First-principles data

amorphous HfO2 with 6.7×10¹⁴ OH/cm², reaction [C2H5O]* + HfI4 → I* + [C2H5O]HfI3 at a full inhibitor layer of ethanol (bound by EtOH + OH* → C2H5O* + H2O; 5.9 per nm²), less one molecule per cell,, 1.19 nm² supercell / ωB97M-V//r²SCAN+rVV10 (remark: not checked against measurements; a lower path may exist; from a constrained structure, not a true saddle; one patch of a glass that a learned potential made; the top may be a constrained point on the way into the layer) / E_TS relative to the separated reactants -0.24 eV
clean tungsten (110) surface, reaction HfCl4 → HfCl3* + Cl* at a full inhibitor layer of isopropanol (bound by iPrOH → C3H7O* + ½ H2; 4.0 per nm²), 1.48 nm² supercell / r²SCAN+rVV10 (remark: not checked against measurements; the inhibitors move aside, over an unknown barrier; the top may be a constrained point on the way into the layer) / E_TS relative to the separated reactants 0.33 eV / E_TS(inhibited) − E_TS(uninhibited), each at its best site 3.35 eV
amorphous SiO2 with 4.1×10¹⁴ OH/cm², reaction O-H* + RuO4 → O-RuO3(OH)* at a full inhibitor layer of benzotriazole (bound by benzotriazole + OH* → C6H4N3* + H2O; 2.1 per nm²), less one molecule per cell,, 1.45 nm² supercell / r²SCAN+rVV10 (remark: not checked against measurements; one patch of a glass that a learned potential made; the reference layer relaxed to a lower form; the slab has a lower form) / E_TS relative to the separated reactants 0.81 eV / reaction barrier from the adsorbed state 1.30 eV / E_TS(inhibited) − E_TS(uninhibited), each at its best site 0.17 eV / adsorbed-product state energy with respect to the isolated reactants 0.59 eV
amorphous Si3N4 with 4.3 NH2 and 4.3 NH per nm², reaction [C2H3O2]* + Hf(NEtMe)4 → NEtMe* + [C2H3O2]Hf(NEtMe)3 (Hf(NEtMe)4 = tetrakis(ethylmethylamido)hafnium) at a full inhibitor layer of acetic acid (bound by AcOH + NH2* → C2H3O2* + NH3; 4.3 per nm²), less one molecule per cell,, 1.16 nm² cell / rev-vdW-DF2//r²SCAN+rVV10 (remark: not checked against measurements; from a constrained structure, not a true saddle; its edge-sharing tetrahedra may be unusually reactive; one patch of a glass that a learned potential made; the slab has a lower form) / E_TS relative to the separated reactants 1.14 eV
bare Ru(0001), reaction Hf(NEtMe)4 → Hf(NEtMe)3* + NEtMe* (Hf(NEtMe)4 = tetrakis(ethylmethylamido)hafnium) at a full inhibitor layer of (dimethylamino)trimethylsilane (bound by SiMe3(NMe2) → SiC5H14N* + ½ H2; 1.9 per nm²), 1.57 nm² cell / rev-vdW-DF2//r²SCAN+rVV10 (remark: not checked against measurements; from a constrained structure, not a true saddle; the inhibitors move aside, over an unknown barrier) / E_TS relative to the separated reactants 2.03 eV / reaction barrier from the adsorbed state 2.63 eV / E_TS(inhibited) − E_TS(uninhibited), each at its best site 4.35 eV
amorphous Al2O3 with 7.2×10¹⁴ OH/cm², reaction OH* + PhPO3H2 → C6H6O3P* + H2O (PhPO3H2 = phenylphosphonic acid), 1.11 nm² supercell / ωB97M-V//r²SCAN+rVV10 (remark: r2SCAN+rVV10 missed its lab check on barriers; one patch of a glass that a learned potential made; the slab has a lower form) / E_TS relative to the separated reactants -2.09 eV
clean TiN(100), reaction Ru(dmbd)(CO)3 → Ru(dmbd)(CO)2* + CO* (Ru(dmbd)(CO)3 = tricarbonyl(2,3-dimethylbutadiene)ruthenium) at a full inhibitor layer of butylphosphonic acid (bound by BuPO3H2 → PC4H10O3* + ½ H2; 5.6 per nm²), 1.78 nm² supercell / optB88-vdW//r²SCAN+rVV10 (remark: not checked against measurements; a surface atom is drawn up, over an unknown barrier; from a constrained structure, not a true saddle; its electronic state is in doubt) / E_TS relative to the separated reactants 10.40 eV / reaction barrier from the adsorbed state 11.01 eV / E_TS(inhibited) − E_TS(uninhibited), each at its best site 11.24 eV
clean copper (111) surface, reaction Hf(OtBu)4 → C16H35HfO4* + H* (by C-H scission; Hf(OtBu)4 = tetrakis(tert-butoxo)hafnium) at a full inhibitor layer of 3-hexyne (bound by hexyne → C6H9* + ½ H2; 2.7 per nm²), less one molecule per cell,, 1.48 nm² supercell / rev-vdW-DF2//r²SCAN+rVV10 (remark: not checked against measurements; the inhibitors move aside, over an unknown barrier) / E_TS relative to the separated reactants 1.06 eV / reaction barrier from the adsorbed state 1.93 eV / E_TS(inhibited) − E_TS(uninhibited), each at its best site 0.59 eV / adsorbed-product state energy with respect to the isolated reactants 0.22 eV
clean molybdenum (110) surface, reaction MoCl5 → MoCl4* + Cl* at a full inhibitor layer of 1-hexyne (bound by BuCCH → C6H9* + ½ H2; 5.9 per nm²), less one molecule per cell,, 1.54 nm² supercell / r²SCAN+rVV10 (remark: not checked against measurements; from a constrained structure, not a true saddle; the inhibitors move aside, over an unknown barrier; the top may be a constrained point on the way into the layer) / E_TS relative to the separated reactants -0.83 eV